First-principles data

With r2SCAN, we obtain for C1 Hf1 S1 Sc1 (P-3m1) an average Bader volume of Sc of 9.9 Å³, an average Bader volume of Hf of 12.2 Å³, an average Bader volume of C of 16.3 Å³ and an average Bader volume of S of 22.1 Å³. Calculations on Ge1 O1 Se1 (Cc) with r2SCAN yield an average Bader volume of Ge of 12.1 Å³, an average Bader volume of O of 18.5 Å³ and an average Bader volume of Se of 35.3 Å³. With r2SCAN, we obtain for Ag1 In3 Ti4 (I4/mmm) an average Bader volume of Ti of 13.6 Å³, an average Bader volume of Ag of 23.1 Å³ and an average Bader volume of In of 24.2 Å³. With r2SCAN, we obtain for Ag1 Ca1 Zn1 (C2/m) an average Bader volume of Ca of 14.9 Å³, an average Bader volume of Ag of 27.9 Å³ and an average Bader volume of Zn of 22.6 Å³. Calculations on Ag2 In1 Se4 Tl1 (I-4) with r2SCAN+rVV10 yield an average Bader volume of Tl of 26.6 Å³, an average Bader volume of Ag of 24.0 Å³, an average Bader volume of In of 21.5 Å³ and an average Bader volume of Se of 32.3 Å³. Calculations on C13H12FNO4 (P-1) with r2SCAN+rVV10 yield an average Bader volume of C of 8.8 Å³, an average Bader volume of H of 6.0 Å³, an average Bader volume of O of 15.4 Å³, an average Bader volume of N of 13.4 Å³ and an average Bader volume of F of 15.7 Å³. Calculations on Ac1 Rb1 S4 V1 (P21/m) with r2SCAN+rVV10 yield an average Bader volume of Rb of 28.3 Å³, an average Bader volume of Ac of 24.5 Å³, an average Bader volume of V of 10.1 Å³ and an average Bader volume of S of 33.5 Å³. With r2SCAN+U, we obtain for PuV3O9 (C2/c) an average Bader volume of Pu of 19.0 Å³, an average Bader volume of V of 7.8 Å³ and an average Bader volume of O of 19.6 Å³. Calculations on Ir1 Pt3 Sc2 Si4 (P-4m2) with r2SCAN yield an average Bader volume of Sc of 11.3 Å³, an average Bader volume of Ir of 21.1 Å³, an average Bader volume of Pt of 24.6 Å³ and an average Bader volume of Si of 10.7 Å³. With r2SCAN, we obtain for Sr2Pd6CuSi (C2/m) an average Bader volume of Sr of 18.9 Å³, an average Bader volume of Pd of 22.3 Å³, an average Bader volume of Cu of 15.9 Å³ and an average Bader volume of Si of 12.1 Å³. With r2SCAN, we obtain for As2 Pt1 Sc6 (P-62m) an average Bader volume of Sc of 13.3 Å³, an average Bader volume of Pt of 38.5 Å³ and an average Bader volume of As of 32.9 Å³. With r2SCAN, we obtain for Ga2 Hf3 N2 V1 (P3m1) an average Bader volume of Hf of 13.6 Å³, an average Bader volume of V of 10.4 Å³, an average Bader volume of Ga of 21.4 Å³ and an average Bader volume of N of 11.5 Å³.